Calculated properties

crystal & space group & case & functional & remark & result \\
\hline
SnPbSi2Ge4 & I-4 & -2% biaxial strain in the (001) plane & LDA & - & strain energy 7.580 meV atom⁻¹; mean biaxial stress (tension positive) -2.615 GPa \\
CdF2 & #136 & (001) biaxial strain, ε = -2.4% & PBE & - & strain energy 5.204 meV atom⁻¹; mean biaxial stress (tension positive) -2.091 GPa \\
ordered Ta0.5Nb0.5P & #5 & (010) biaxial strain, ε = +1% & LDA & - & strain energy 3.995 meV atom⁻¹; mean biaxial stress (tension positive) 4.157 GPa \\
TaW6 & C2/m & -1.2% biaxial strain in the (001) plane & CHGNet 0.3.0 (machine-learned potential) & - & strain energy 2.777 meV atom⁻¹; mean biaxial stress (tension positive) -2.205 GPa \\
Co3Cu3Sn2 & Pmm2 & +1.2% uniaxial strain along [100] & SevenNet-0 (machine-learned potential) & - & strain energy 0.547 meV atom⁻¹; stress along the uniaxial loading direction (positive for tension) 1.069 GPa \\
CuPt-ordered Ga2PAs & R3m & +1.5% biaxial strain in the (11-20) plane, other dimensions held & PET-OMat-S (machine-learned potential) & - & strain energy 5.080 meV atom⁻¹; mean biaxial stress (tension positive) 2.336 GPa \\
Sc3In2N5 & I4/mmm & +1% biaxial strain in the (001) plane & RPBE & - & strain energy 2.125 meV atom⁻¹; mean biaxial stress (tension positive) 2.832 GPa \\
TiHfCN & #6 & ε_[001] = +0.8%, uniaxial & MACE-MPA-0 (machine-learned potential) & - & strain energy 0.977 meV atom⁻¹; stress along the uniaxial loading direction (positive for tension) 3.515 GPa \\
B1 CsF & - & (001) biaxial strain, ε = +1% & PBE & - & strain energy 0.428 meV atom⁻¹; mean biaxial stress (tension positive) 0.404 GPa \\
Bi3SbSeTe5 & Pm & -2.4% uniaxial strain along [100] & PET-MAD-S 1.6+D3(BJ) (machine-learned potential) & - & strain energy 2.411 meV atom⁻¹; stress along the uniaxial loading direction (positive for tension) -0.935 GPa \\
ScIn2GaO6 & #146 & uniaxial [11-20] strain of -2.4%, laterally clamped & LDA & doubtful & strain energy 7.349 meV atom⁻¹ \\
orthorhombic CaTiO3 & Pnma & +2% biaxial strain in the (001) plane, other dimensions held & r²SCAN & - & strain energy 11.35 meV atom⁻¹; mean biaxial stress (tension positive) 8.210 GPa \\